{"compound": "low-density a-InGaZnO4 (ρ = 5.24 g/cm³)", "system": "O atom (bonded to 1 In, 1 Ga and 1 Zn; 3.24 Å from the defect) at an O vacancy (charge 0; the missing O was bonded to 1 In, 1 Ga and 1 Zn; nearest metals Ga at 1.4 Å, Zn at 1.8 Å, In at 2.2 Å, Zn at 3.0 Å and In at 3.5 Å)", "method": "r2SCAN", "remark": "such values missed their lab check; a learned potential made the glass", "quadrupole coupling C_Q of ¹⁷O [MHz]": 5.15, "field-gradient asymmetry η": 0.35}
{"compound": "Ga(acac)3 adsorbed on α-cristobalite SiO2(101) with 4.9 single silanols per nm²", "system": "coverage 0.61 per nm², intact", "method": "HSE06-D3//r²SCAN+rVV10", "remark": "the same calculation in r2SCAN+rVV10 missed its lab check", "adsorption energy (negative if bound) [eV]": -1.44}
{"compound": "bare Mo(110)", "system": "MoO2Cl2 adsorbed on a full inhibitor layer of butylphosphonic acid (bound by BuPO3H2 → PC4H10O3* + ½ H2; 5.9 per nm²), less one molecule per cell,, 1.54 nm² cell", "method": "transition-state theory on r²SCAN+rVV10", "remark": "not checked against measurements; the adsorbed precursor has a lower state, perhaps behind a barrier; the adsorbed precursor is ionized, so this holds only at about one per cell; the reference layer relaxed to a lower form; with estimated vibrations", "Arrhenius activation energy of molecular desorption (400 °C) [eV]": 1.03, "log10 of the prefactor of molecular desorption in s⁻¹ (400 °C)": 16.4, "log10 of the rate constant of molecular desorption in s⁻¹ (250 °C)": 6.5, "log10 of the rate constant of molecular desorption in s⁻¹ (400 °C)": 8.8, "log10 of the rate constant of molecular desorption in s⁻¹ (550 °C)": 10.1}
{"compound": "slab model of the tetragonal HfO2 (101) surface (P42/nmc, free-standing, 5 cation layers)", "system": "indexing cell 3.6 Å × 3.6 Å × 5.2 Å, H2O uptake of 4 per 45 Å² per side", "method": "r²SCAN+rVV10", "remark": "not checked against measurements; it may have no barrier to the lower form; some molecules are loosely bound and turn easily; sensitive to the arrangement of H; only metastable", "spacing between cation layers 1 and 2 (counted from the face with the higher vacuum level) [Å]": 2.953, "spacing between cation layers 2 and 3 (counted from the face with the higher vacuum level) [Å]": 2.941, "spacing between cation layers 3 and 4 (counted from the face with the higher vacuum level) [Å]": 2.940, "spacing between cation layers 4 and 5 (counted from the face with the higher vacuum level) [Å]": 2.938}
{"compound": "clean (0001) facet of Ru", "system": "TiCl4 adsorbed on a full inhibitor layer of bis(dimethylamino)dimethylsilane (bound by SiMe2(NMe2)2 → SiC6H17N2* + ½ H2; 1.9 per nm²), less one molecule per cell,, cell footprint 1.57 nm², gas pressure set to 10 Pa", "method": "transition-state theory on optB88-vdW//r²SCAN+rVV10", "remark": "not checked against measurements; with estimated vibrations", "log10 of the equilibrium fractional coverage by the intact molecule, ignoring reactions (250 °C)": 0.0}
{"compound": "silicon-I", "system": "As–vacancy pair (E center) (VSi–AsSi), net spin moment: 0 μB for charge +1, 1 μB for charge 0", "method": "HISS", "remark": "other motions may carry the capture; such barriers missed their lab check, and real ones can be far lower", "Marcus capture barrier (electron capture at charge +1) [eV]": 1.22}
{"compound": "HfZrO4", "space_group": "P-1", "system": "H on O's site, an ordered alloy, on the 2i site with 1 Hf + 2 Zr + 1 O neighbours at a mean 2.20 Å, with the pure elements as reservoirs", "method": "rev-vdW-DF2 with HSE06 band edges", "remark": "not checked against measurements", "formation energy with Fermi level in mid gap [eV]": 3.85, "most stable charge with Fermi level in mid gap [e]": 1}
{"compound": "CCCHCC adsorbate on the Al/Rh-terminated RhAl(110) facet", "method": "rev-vdW-DF2", "remark": "this method missed its lab check", "formation energy (against CH4(g) and H2(g)) [eV]": 8.26}